With rev-vdW-DF2, we obtain for monoclinic W2MoGe3Si3 [Cm] a mean density of states in a window of roughly ±0.2 eV centred on EF of 0.151 states/eV per atom. With PBE, we obtain for a (010) film of TaMo (about 14 Å thick ({110} on the underlying cubic axes), with Nb for the outermost Ta) a mean density of states in a window of roughly ±0.2 eV centred on EF of 0.765 states/eV per atom. Calculations on tetragonal CuSnO2 [P4mm] with PBE+D3(BJ) yield a mean density of states in a window of roughly ±0.2 eV centred on EF of 0.452 states/eV per atom and a ⟨vF⟩ of 3.311 10⁵ m/s. With PBEsol, we obtain for a (110) slab of tetragonal V2ZnAl [P4/mmm] (5.5 Å thick layer) a mean density of states in a window of roughly ±0.2 eV centred on EF of 1.098 states/eV per atom. Calculations on a (110)-oriented film of hafnium(IV) carbide (HfC) (about 14 Å thick, with niobium in place of the outermost hafnium) with PBE (remark: doubtful) yield a mean density of states in a window of roughly ±0.2 eV centred on EF of 0.331 states/eV per atom. Calculations on a sheet of ZrSeTe [P3m1] (2 layers) with r²SCAN yield a mean density of states in a window of roughly ±0.2 eV centred on EF of 0.186 states/eV per atom. With PBE, we obtain for a (10-10) slab of trigonal Sc2VN3 [P-3m1] (5.3 Å thick layer) a mean density of states in a window of roughly ±0.2 eV centred on EF of 0.587 states/eV per atom. Calculations on the (11-20) surface of HfMoN2 [P-6m2] (7.2 Å film) with r²SCAN (remark: doubtful) yield a mean density of states in a window of roughly ±0.2 eV centred on EF of 0.329 states/eV per atom. With revPBE, we obtain for a (001) slab of B1 indium mononitride (11.6 Å thick layer) (remark: doubtful) a mean density of states in a window of roughly ±0.2 eV centred on EF of 0.055 states/eV per atom. Calculations on a (11-20) slab of hexagonal Ta2CSe [P-6m2] (9.5 Å thick layer) with PBE yield a mean density of states in a window of roughly ±0.2 eV centred on EF of 0.420 states/eV per atom. Calculations on a (110) slab of orthorhombic ordered NiGe0.5Si0.5 [Pmm2] (11.4 Å thick layer) with PBE yield a mean density of states in a window of roughly ±0.2 eV centred on EF of 0.260 states/eV per atom. With PBEsol, we obtain for the (001) surface of Mn2ZnS3 [Immm] (5.3 Å film) (remark: not the ground state) a mean density of states in a window of roughly ±0.2 eV centred on EF of 0.346 states/eV per atom, a spin polarisation in the vicinity of the Fermi level of 32.77 % and a maximum site-projected spin moment of 3.898 μ_B. With LDA, we obtain for TiSSe [P63mc] (remark: doubtful) a mean density of states in a window of roughly ±0.2 eV centred on EF of 0.278 states/eV per atom. With PBEsol, we obtain for the (001) surface of B20 NiSi [P213] (6.8 Å film) a mean density of states in a window of roughly ±0.2 eV centred on EF of 0.388 states/eV per atom. Calculations on a (10-10) slab of trigonal TiMoN2 [P-3m1] (9.9 Å thick layer) with PBE yield a mean density of states in a window of roughly ±0.2 eV centred on EF of 0.446 states/eV per atom. Calculations on the (111) surface of NiSi2 [Fm-3m] (9.4 Å film) with PBE yield a mean density of states in a window of roughly ±0.2 eV centred on EF of 0.349 states/eV per atom. With PBEsol, we obtain for a (010) slab of orthorhombic ordered TaAs0.5P0.5 [Imm2] (8.5 Å thick layer) a mean density of states in a window of roughly ±0.2 eV centred on EF of 0.662 states/eV per atom. Calculations on a (010) slab of B27 titanium monosilicide (5.5 Å thick layer) with LDA yield a mean density of states in a window of roughly ±0.2 eV centred on EF of 0.628 states/eV per atom. With LDA, we obtain for a two-dimensional crystal of CdI2-type iron dichloride (2 monolayers) a mean density of states in a window of roughly ±0.2 eV centred on EF of 0.823 states/eV per atom, a spin polarisation in the vicinity of the Fermi level of -100 % and a maximum site-projected spin moment of 3.388 μ_B. With WC, we obtain for a (010) slab of monoclinic ordered TiSi0.5Ge0.5 [C2/m] (9.1 Å thick layer) a mean density of states in a window of roughly ±0.2 eV centred on EF of 0.902 states/eV per atom. With PBE, we obtain for tetragonal Li2AuNiO4 [I-4m2] a mean density of states in a window of roughly ±0.2 eV centred on EF of 0.286 states/eV per atom. Calculations on a (110) slab of tetragonal CdSnS2 [P4/mmm] (8.4 Å thick layer) with PBEsol yield a mean density of states in a window of roughly ±0.2 eV centred on EF of 0.106 states/eV per atom. Calculations on a (001) film of TiC (about 9 Å thick, with Hf for the outermost Ti) with PW91 yield a mean density of states in a window of roughly ±0.2 eV centred on EF of 0.188 states/eV per atom. With LDA, we obtain for a (100)-oriented film of RuCoSi2 (about 9 Å thick, with platinum in place of the outermost ruthenium) a mean density of states in a window of roughly ±0.2 eV centred on EF of 0.837 states/eV per atom and a maximum site-projected spin moment of 0.004 μ_B.